{"formula": "Ti₅Pt₅Ge₂Si₃", "sg": "Imm2, orthorhombic", "xc": "GGA-PBEsol", "remark": "doubtful", "static dielectric constant κ": 23}
{"formula": "Li9Sb2As", "sg": "Immm", "xc": "GGA-PBEsol", "remark": "doubtful", "static dielectric constant κ": 21}